1. monoclinic ZrO2 [P21/c, #14], vacant O site neighboring substitutional Sc on the Zr site (Va_O–Sc_Zr), charge +2, spin 1/2, on the O site with 3 Zr at a mean 2.09 Å, about C1 symmetry, nucleus: Zr with 6 O at 2.03 to 2.26 Å, 3.61 Å from the atom with the most spin: r²SCAN on HSE06 geometries Voronoi atomic spin population ρ -0.001 electrons